Simulation summary

Task: estimate the linear response in r2SCAN result for Hf4PdAg (P4/mmm).
Answer: electron-phonon mass enhancement parameter λ at the r2SCAN level 0.55

Task: estimate the linear response in r2SCAN result for Sn2Te3 (P-3m1).
Answer: electron-phonon mass enhancement parameter λ at the r2SCAN level 0.73

Task: estimate the linear response in r2SCAN result for InTi2N MAX phase.
Answer: electron-phonon mass enhancement parameter λ at the r2SCAN level 0.45

Task: estimate the linear response in r2SCAN result for HoPt7Si2 (I4/mmm).
Answer: electron-phonon mass enhancement parameter λ at the r2SCAN level 0.18